First-principles data

optB88-vdW gives Nb2Tl (I4/mmm) an average volume per atom of 20.0 Å³ per atom. PBEsol gives HfOZr3 (Pm-3m) an average volume per atom of 18.0 Å³ per atom. M06-SX gives GeSi (P-6m2) (at 3 GPa) an average volume per atom of 20.2 Å³ per atom. r2SCAN+rVV10 predicts that GeNi2Pt2Si (P4mm) has an average volume per atom of 13.0 Å³ per atom. HSE12s gives F6PbPt (R-3) (remark: doubtful: it relaxed to a cell whose proportions differ from the given one's by over 8%) an average volume per atom of 18.3 Å³ per atom. PBEsol predicts that IrRh2W (Cmcm) has an average volume per atom of 14.0 Å³ per atom. PET-OMat-S (machine-learned potential) gives BePSb3Si2Zn (P1) an average volume per atom of 24.2 Å³ per atom. EAM (force field) predicts that Pt4Cu (I4/mmm) has an average volume per atom of 14.2 Å³ per atom.